First-principles data

We ran MACE-MPA-0 (machine-learned potential) on BeCrN₂ [P6₃/mmc] and found that its volume is 7.3 Å³ per atom. When AsSSe₂Tl₃ [Cm] (-0.8% uniaxial strain along [001]) is calculated with LDA, the calculated band gap is 0.19 eV. When BGaPSb [P3m1] is calculated with PBEsol+D3(BJ), the lowest optical phonon at the zone centre (negative if imaginary) is 69.98 cm⁻¹. When AlCuRu [F4̄3m] is calculated with r2SCAN (remark: doubtful), the longitudinal speed of sound in a polycrystal is 5.020 km/s, the transverse speed of sound in a polycrystal is 1.519 km/s and the elastic Debye temperature is 209.2 K. When a freestanding sheet of NbS₄W (+1.5% biaxial strain in its plane) is calculated with GFN1-xTB (tight binding), the calculated band gap is 0.00 eV. We ran r2SCAN+D4 on rock-salt AgCl (+3% uniaxial strain along [001], other dimensions held) and found that its static dielectric constant is 12.1. Experiment gives unstrained AgCl (Fm-3m) a static permittivity of 11.2 (298 K). We ran PET-OMat-S (machine-learned potential) on SiTi [Cmmm] (+3% biaxial strain in the (100) plane) and found that its energy relative to the unstrained cell is 13.60 meV/atom and its mean in-plane stress, positive in tension is 5.047 GPa. When Ba₂Cu₃O₇Sc [Pmmm] is calculated with rSCAN, the volume is 12.7 Å³ per atom.